Simulation summary

We ran PET-OMat-S (machine-learned potential) on ordered Ga0.5In0.5P0.625As0.375 (Pmm2, orthorhombic) (remark: without LO-TO splitting) and found that its maximum zone-center phonon frequency (no LO-TO splitting) is 330 cm-1.
We ran PBEsol on Sn2PbCdSe4 (Cmmm, orthorhombic) and found that its compression modulus is 59 GPa.
We ran optB88-vdW on LaFeSi3 (I4mm, tetragonal) (uniaxially strained by -4.5% along [110], zero transverse strain) and found that its density of states within about 0.2 eV of the Fermi energy is 0.449 states/eV per atom.
When SNF (P-421c, tetragonal) is calculated with mBJ, the calculated band gap is 5.0 eV.
When C4Cl3CoO4Si (R3, rhombohedral) ([11-20] axis strained uniaxially by +0.75%) is calculated with r²SCAN+D3(BJ), the volume per atom is 19 Å3/atom.
We ran r2SCAN on Na2ZnSnSe4 (I-42m, tetragonal) (at p = 1 GPa) and found that its harmonic average of the effective mass of holes over crystal directions is 0.628 mₑ.
When C10H14O4Pt (P-1, triclinic) (at p = 4 GPa) is calculated with HISS, the calculated minimum direct band gap is 3.953 eV.
We ran LAK on K2SnBr6 (I4/m, tetragonal) and found that its volume per atom is 33 Å3/atom.